Calculated properties

Within r2SCAN+SOC, positive charge carriers (holes) in α-rhombohedral boron is found to have an absolute Seebeck coefficient S(T = 600 K) at doping level N = 1e+18 cm⁻³ of 482 μV K⁻¹, an absolute Seebeck coefficient S(T = 600 K) at doping level N = 1e+19 cm⁻³ of 287 μV K⁻¹ and an absolute Seebeck coefficient S(T = 600 K) at doping level N = 1e+20 cm⁻³ of 121 μV K⁻¹. Within r²SCAN, β-zinc orthoarsenite (remark: without LO-TO splitting) is found to have a top zone-centre optical mode of 812 cm⁻¹.